First-principles data

ordered Ge0.5Si0.5O2 (F-43m) by BLYP -> calculated smallest valence-to-conduction band gap at the same k-point 4.117 eV